Calculated properties

Calculations on the ligand-exchange channel of the gas-phase PtF<sub>6</sub> + SiH<sub>3</sub>N(CH<sub>3</sub>)<sub>2</sub> reaction leading to Pt(N(CH<sub>3</sub>)<sub>2</sub>)F<sub>5</sub> + SiH<sub>3</sub>F with PBE0-D3(BJ) on a saddle from the learned potential OrbMol-v2 (remark: not checked against measurements; DFT didn't confirm this saddle; strong spin-orbit coupling is left out) yield an E(TS1) − E(separated reactants), triplet path, step 1 of 2 of -172.2 kJ mol⁻¹.